Mg2SnSiN4 (P2_1) by r2SCAN meta-GGA (remark: doubtful) -> mh* (harmonic average over directions) 1.855 m_0
intermetallic LiBi2 (Cmcm), (010) slab, 22.9 Å thick by GGA-PBEsol -> work function φ 4.0 eV